First-principles data

Cr$_3$B$_4$ in #71; DFT (PBE); magnetic moment 0.00 Bohr magnetons per atom
NiSO4·H2O in C2/c; r²SCAN+D4 (remark: in its own antiferromagnetic order); magnetic moment 0.00 Bohr magnetons per atom
NaCl-type gadolinium nitride; RPBE; magnetic moment 3.50 Bohr magnetons per atom [experimental value: saturation moment per atom = 3.5 μB]
C15 V$_2$Hf; HSEsol (remark: in its own antiferromagnetic order); magnetic moment 0.00 Bohr magnetons per atom